First-principles data

[r2SCAN+U] calcite-type FeBO3 [R-3c], O 1s core level: core-level binding energy referenced to the VBM = 528.79 eV